Computed values

[hybrid DFT (HSE06)] monoclinic zirconium(IV) oxide, As(Zr) center, charge 0, spin 1/2, about C1 symmetry, nucleus: Zr with 7 O at 2.04 to 2.27 Å, 3.68 Å from the atom with the most spin (remark: this charge is never the stable one; the isotropic part is numerically unsure by about 3 MHz; the isotropic part lacks core polarization): ⁹¹Zr Fermi contact term A_iso = -6.88 MHz
[r2SCAN on HSE06 geometries] ordered Hf₀.₅Zr₀.₅O₂ in Pc, C(O) center, polar orthorhombic phase, Hf and Zr in alternate (001) planes, charge +3, spin 1/2, on the O site with 2 Hf and 2 Zr at a mean 2.19 Å, about C1 symmetry, nucleus: Zr with 6 O at 2.06 to 2.19 Å and 1 C at 2.32 Å, 2.32 Å from the atom with the most spin (remark: the isotropic part is numerically unsure by about 3 MHz; the isotropic part lacks core polarization; in a test radical the isotropic part was over 25% off the all-electron value): ⁹¹Zr Fermi contact term A_iso = -1.94 MHz